Calculated properties

DFT-r2SCAN run on amorphous HfO2–crystalline Ir3Ta interface, with 2 O/nm² at the interface (remark: a learned potential made the glass; this method failed its lab check) finished: effective work function = 4.830 eV
DFT-r2SCAN run on amorphous Al2O3–crystalline TiZr interface, with 2 O/nm² at the interface (remark: a learned potential made the glass; this method failed its lab check) finished: effective work function = 3.545 eV
DFT-r2SCAN run on amorphous ZrO2–Al3Fe interface (remark: a learned potential made the glass; this method failed a lab check: effective work function on HfO₂) finished: effective work function = 3.597 eV
DFT-r2SCAN run on FeW on amorphous ZrO2 (remark: a learned potential made the glass; this method failed a lab check: effective work function on HfO₂) finished: effective work function = 4.163 eV
DFT-r2SCAN run on amorphous HfSiO4–Ni3Be interface (remark: a learned potential made the glass; this method failed a lab check: effective work function on HfO₂) finished: effective work function = 4.488 eV
DFT-r2SCAN run on amorphous HfO2–crystalline Nb3Al interface, with 7 O/nm² at the interface (remark: a learned potential made the glass; this method failed its lab check) finished: effective work function = 3.933 eV
DFT-r2SCAN run on Mn3Mg on amorphous SiO2 (remark: a learned potential made the glass) finished: effective work function = 3.469 eV, work function of the parted electrode = 3.300 eV, unrelaxed work of separation = 1.158 J/m²
DFT-r2SCAN run on amorphous Al2O3–Ti3Mn interface (remark: a learned potential made the glass; this method failed a lab check: effective work function on HfO₂) finished: effective work function = 3.696 eV